Simulation summary

compound; space group; case; method; remark; result
orthorhombic Mg3Zn4O7; Imm2; substitutional Ca impurity at the Mg site (site 2 of 2), 1 of 6 replaced; r2SCAN0; -; "calculated largest gap near EF 4.469 eV; calculated HOMO-LUMO gap 4.469 eV"
(100)-oriented monoclinic Pd8SbTe2 surface; C2/m; thickness t = 7.1 Å; optPBE-vdW; -; average DOS within approximately ±0.2 eV of the Fermi level 0.371 states/eV per atom
monoclinic PtTa2S2Se4; C2/m; two-dimensional structure, 1 monolayer; r2SCAN-L; -; calculated band-gap energy 0.00 eV
Zr2TaSe6; -; two-dimensional structure; PBEsol; -; electron work function 5.10 eV
trigonal Sr2MgNiIn6; P-3m1; -; SevenNet-0 (machine-learned potential); -; compression modulus 39 GPa
hexagonal CaPt3Al2; P6/mmm; -; PET-OMat-S (machine-learned potential); -; "arithmetic mean of the Voigt and Reuss shear moduli 71.83 GPa; VRH Young's modulus 181.7 GPa; elastic stiffness coefficient c11 218.9 GPa; elastic stiffness coefficient c12 61.20 GPa; elastic stiffness coefficient c13 85.43 GPa; elastic stiffness coefficient c33 268.8 GPa"
NiAs-type TiSe; -; substitutional Na impurity at the Ti site, 1 of 18 replaced; PBEsol; -; ΔE_sub 1.22 eV
D019 Ti3Sn; -; substitutional Pt impurity at the Sn site, Pt doping level: 8.33%; PBEsol; doubtful: the average over energy may be far from the value at the Fermi level itself, and can even change the other way; average DOS within approximately ±0.4 eV of the Fermi level 1.208 states/eV per atom